DFT results

Formula; Symmetry; Functional; Unscreened plasma energy of free electrons [eV]; Least unscreened plasma energy over polarisations [eV]; Lowest plasmon [eV]; Width of clear window above plasmon [eV]; Sunlight absorbed by an opaque piece [%]; Daylight through a 10 nm film [%]
Sc5ZrN6; C2/m; r²SCAN; 4.31; 4.25; 1.53; 0.94; 57; 88